Crystal  Space group  Case  Functional  Remark  Computed band gap [eV]
cesium hexachloroselenate  No. 225  (110) slab, 14.5 Å film  HSE12s  -  3.57
calcium peroxide  No. 33  (010) slab, 3.6 Å film  DFT-HSE06  -  4.62
LaIrAuGa2  No. 129  (100) slab, 6.4 Å film  DFT-r2SCAN  -  0.00
PdCu2  No. 139  (001) slab, 17.8 Å film  DFT-HSE06  -  0.00
TaCoCuAl  No. 216  -  HISS+SOC  -  0.38
Ag6Al  No. 148  (0001) slab, 11.6 Å film  HISS  -  0.00
Ni2AgSn4  No. 12  -  r²SCAN+rVV10  -  0.00
iron(II) sulfate  No. 31  (100) slab, 5.9 Å film  HISS  not the ground state  5.69
Na2Li2IrO4  No. 12  (001) slab, 6.0 Å film  DFT (LDA)  -  0.00
Ba2MgB2S6  No. 12  (100) slab, 9.9 Å film  DFT-HSE06  -  2.75
MgHgI2  -  (11-20) film, about 8 Å thick (on the ordered crystal's own axes), with Cl for the outermost I  DFT (LDA)  -  1.88
K2HgSeTe  No. 11  -  DFT-PBEsol  -  0.71
La2Y4Sn3O2  No. 139  (101) slab, 4.6 Å film  DFT-r2SCAN  -  0.00
La2PdIn2  No. 12  (010) slab, 8.0 Å film  DFT-HSE06  -  0.00
Mg6InBi5  No. 2  (010) slab, 13.1 Å film  DFT-HSE06  -  0.00
O'3-sodium nickelate  -  (100) slab, 10.0 Å film  DFT-r2SCAN  -  0.25